Calculated properties

Zn4Ba2Si3Ge (Amm2) was studied in MACE-MPA-0 (machine-learned potential), where its volume equals 21 Å³/atom.

RuHfGe (P-6m2) was studied in r2SCAN+SOC, where its volume equals 17 Å³/atom.

W3Nb (Immm) was studied in GGA-PBEsol, where its volume equals 16 Å³/atom.

NiCoSi2 (Pmn21) ((2+2) SL) was studied in r2SCAN meta-GGA, where its volume equals 12 Å³/atom.